[GGA-PBEsol] Al3P2As (P3m1), Al_P^0 (site 2 of 2), -1.2% equibiaxial strain in (0001) ∥ cubic {111}, supercell size: 24 atoms: average outward relaxation of the first-neighbor shell around the defect = 0.160 Å, largest displacement magnitude among host-lattice atoms = 0.256 Å
[GGA-PBEsol] Ga2AlP2Sb (P3m1), (11-20) surface, 4.0 Å film: surface formation energy = 0.56 J m-2
[DFT-LDA] (11-20)-oriented V2CO surface (R-3m), thickness t = 5.8 Å: surface formation energy = 2.77 J m-2
[LDA (VWN)] Pb3Cd2Te5 (C2/m), In substituting for Cd, 25% In: calculated energy separation between the highest filled and lowest empty states = 0.000 eV
[WC] Zn2Zr4NiPdIn2 (Amm2): density of electronic states g(E) within roughly 0.4 eV on either side of the Fermi level = 0.651 states/eV per atom
[GGA-PBE] TaNbN (P31m), O_N (site 2 of 2), 1-in-9 replacement: a = 5.310 Å, lattice constant c = 4.989 Å, ⟨dNN⟩ (dopant site, 6-fold coordination) = 2.184 Å, volume change per atom = 0.165 %
[HSE06@PBE] LiAlO2 (P41212), (001) surface, 7.9 Å film: calculated band gap = 5.40 eV
[r²SCAN] SnSi4C5 (I-4m2), In_Sn, 1-in-5 replacement: calculated widest gap in the density of states around EF = 1.327 eV, calculated energy separation between the highest filled and lowest empty states = 0.000 eV
[GGA-PBE] (1 1 0)-oriented Fe2CoPd surface (P4/mmm), thickness t = 3.8 Å: total magnetic moment per atom = 1.99 μB per atom
[PBE+D3(BJ)] In2Te3 (R-3m), isolated sheet, 2-layer: mean NN distance = 2.928 Å, geometric thickness (center to center of the outermost atoms) = 16.29 Å, average interlayer distance d = 9.385 Å
[HSE06@PBE] CuPt-ordered Ga2PAs: calculated min. direct gap = 1.474 eV; vs observed: GaP0.5As0.5 (alloy, F-43m): smallest direct gap 2.04 eV (polycrystal, 1e+17 carriers per cm³, 300 K, electroreflectance)
[GGA-PBE] (0 0 1)-oriented RuCu2 surface (I4/mmm), thickness t = 17.5 Å: vacuum work function = 4.71 eV
[GGA-PBE] MgGeN2 (P3m1) (remark: doubtful: it includes the strain energy of another functional's geometry): E_form = -0.38 eV per atom
[HSE06@PBE] Cd2HgCl6 (C2/m), sheet, 2 layers: calculated band gap = 4.03 eV
[GGA-PBEsol] PbSi5C6 (P3m1), Si_C^0 (site 1 of 6), 36-atom host supercell: average outward relaxation of the first-neighbor shell around the defect = 0.261 Å, largest displacement magnitude among host-lattice atoms = 0.264 Å
[DFT-LDA] (0 0 1)-oriented GaAl2As3 surface (Immm), thickness t = 11.2 Å: surface formation energy = 0.92 J m-2
[GGA-PBE] Mg4S3Te (Pm), Bi_Te (site 2 of 2), 1-in-4 replacement (remark: doubtful: it includes the strain energy of another functional's geometry): substitutional energy = 2.44 eV
[GGA-PBEsol] (0 0 1)-oriented rocksalt PbSe surface, thickness t = 18.3 Å: ionization potential = 4.47 eV
[GGA-PBE] tuite (Ca3P2O8): E_form = -2.79 eV per atom; vs observed: Ca3P2O8 (β (low-temperature form), R3c): formation enthalpy -984.9 kcal/mol (298 K)
[PET-OMAD-S (machine-learned potential)] CdIn4As4S (R3m), (11-20) surface, 6.5 Å film: surface formation energy = 0.52 J m-2
[r²SCAN] (11-20)-oriented Co2PtNi2 surface (R3m), thickness t = 5.1 Å (remark: doubtful: it includes the strain energy of another functional's geometry): surface formation energy = 2.15 J m-2
[r²SCAN] (1 0 0)-oriented Ba2Ni5Ge4 surface (C2/m), thickness t = 5.4 Å (remark: doubtful): density of electronic states g(E) within roughly 0.2 eV on either side of the Fermi level = 0.689 states/eV per atom
[r²SCAN] (0001)-oriented beta-Ge3N4 surface, thickness t = 7.8 Å (remark: doubtful: it includes the strain energy of another functional's geometry): surface formation energy = 2.26 J m-2
[PBE0] NaLi2Ga3S3Se3 (P31m): calculated band gap = 2.42 eV